Computed values

Crystal; Space group; System; Method; Result
Ag2Pd9Pt; P4/mmm; -; HSE12; DOS near E_F (about ±0.4 eV) 0.781 states/eV per atom
AgPd4Sr; F-43m; neutral V_Ag center, 24-atom cell; GGA-PBEsol; DOS near E_F (about ±0.4 eV) 0.606 states/eV per atom
MoSi7C8; I-4m2; Bi substituting for Si (site 2 of 2), 1 in 14; r2SCAN+D3(BJ)-ATM; "DOS near E_F (about ±0.4 eV) 0.165 states/eV per atom; spin polarisation in the vicinity of the Fermi level 2.63 %; total magnetization of the cell 4.218 μB; largest local spin magnetic moment μ_spin 1.159 μB"
BaPd2Pt; C2/m; neutral V_Pd center, 36-atom cell; r2SCAN+rVV10; DOS near E_F (about ±0.4 eV) 0.615 states/eV per atom
Ge4Ir3La2Rh; P-4m2; -; optB88-vdW; DOS near E_F (about ±0.4 eV) 0.557 states/eV per atom
ScRhGa5; P4/mmm; neutral Ga vacancy (12-fold site), 28-atom cell; GGA-PBEsol; DOS near E_F (about ±0.4 eV) 0.333 states/eV per atom
ZrSnPt3Se10; P3m1; Br substituting for Se (site 7 of 10), 1 in 30; vdW-DF2; DOS near E_F (about ±0.4 eV) 0.285 states/eV per atom
Nb7C3N4; P-6m2; B substituting for C (site 2 of 2), 16.7% B; HSE; DOS near E_F (about ±0.4 eV) 0.332 states/eV per atom
Ba3Rh7B2; C2/m; neutral Ba vacancy (20-fold site), 36-atom cell; HSE; DOS near E_F (about ±0.4 eV) 0.494 states/eV per atom
Ga3Mg3Pd2Rh; P-62m; Cu_Mg center, 1 in 9; GGA-PBEsol; DOS near E_F (about ±0.4 eV) 0.422 states/eV per atom
Ga3InZn; P1; Cd_Zn center, 1 in 5; HSE; DOS near E_F (about ±0.4 eV) 0.314 states/eV per atom
GeHf2Sb; P6_3/mmc; Sn_Ge center, 1 in 8; r²SCAN; DOS near E_F (about ±0.4 eV) 0.435 states/eV per atom